Calculated properties

Crystal & Symmetry & System & Theory & Ionization potential (IP) [eV] & experimental value \\
\hline
rock-salt CsCl & Fm-3m & (110) surface, 12.5 Å film & DFT-PBEsol & 5.46 & CsCl (Pm-3m): ionisation energy = 7.71 eV (photoelectric threshold) \\